rev-vdW-DF2 predicts that an ordered monolayer of the phosphonic acid C12H24F3O3P (R-PO(OH)2 → RPO3H* + ½ H2, R = 12,12,12-trifluorododecyl) on bare Co(0001) (3.17 molecules per nm², 1 per cell) (remark: not checked against measurements; uncertain by about 0.2 μB) has a spin moment of the ferromagnetic slab after coating minus that before of 0.1 μB per molecule.
optB88-vdW on rev-vdW-DF2 geometries gives an ordered monolayer of the sulfonic acid C4H10O3S (R-SO3H → RSO3* + ½ H2, R = butyl) on clean Ni(111) single-crystal surface (surface density 3.85 molecules per nm², 1 in each cell) (remark: not checked against measurements; uncertain by about 0.2 μB) a spin moment of the ferromagnetic slab after coating minus that before of 0.2 μB per molecule.